{"compound": "initially unmodified, bare monoclinic HfO₂(-111) in which 3.1 O per square nanometre have each given way to 2 Br", "system": "reaction O(surface) + 2 HBr(g) → 2 Br(surface) + H2O(g), 1.31 nm^2 surface supercell", "method": "(RPA+rSE)@PBEsol//r2SCAN+rVV10", "remark": "not checked against measurements; rSE may overbind here", "mean differential reaction energy over the range from zero to this coverage [eV]": -1.72}
{"compound": "Cl-covered Cu(110) at a coverage of 8.4 Cl atoms/nm², starting from the clean surface", "system": "reaction 1/2 Cl2(g) → Cl(surface), 0.72 nm^2 surface supercell", "method": "RPBE//r2SCAN+rVV10", "remark": "r2SCAN+rVV10 missed its lab check", "mean differential reaction energy over the range from zero to this coverage [eV]": -1.48, "mean differential reaction energy over the coverage step from 5.6 per nm² to this coverage [eV]": -0.73}
{"compound": "F-covered Si(100) at 6.8 F atoms/nm², starting from the clean p(2×2) buckled-dimer surface", "system": "reaction HF(g) → F(surface) + 1/2 H2(g), 1.18 nm^2 surface supercell", "method": "RPBE//r2SCAN+rVV10", "remark": "r2SCAN+rVV10 missed its lab check on metals", "mean differential reaction energy over the range from zero to this coverage [eV]": -1.68}
{"compound": "N-covered Al(110) at a coverage of 17.8 N atoms/nm², starting from the clean surface", "system": "reaction NH3(g) → N(surface) + 3/2 H2(g), 0.90 nm^2 surface supercell", "method": "rev-vdW-DF2//r2SCAN+rVV10", "remark": "r2SCAN+rVV10 missed its lab check; a rebuilt layer, which a real surface needn't reach", "mean differential reaction energy over the range from zero to this coverage [eV]": -1.43}